B3LYP-D4/C-PCM with 12 explicit outer waters predicts that the aqueous species Hf(C5H7O2)(OH)(H2O)4²⁺ (pentagonal bipyramidal, singlet, ligand bound by 2 carbonyl O; ligand, in any protonation state: acetylacetonate) has a mean bond length from Hf to the ligand's carbonyl O of 2.142 Å, an average Hf–O(hydroxide) bond length of 2.014 Å, a mean Hf–O(H2O) bond length of 2.224 Å, a number of H-bonds donated by the solute to the outer waters of 9 and a number of H-bonds accepted by the solute from the outer waters of 1.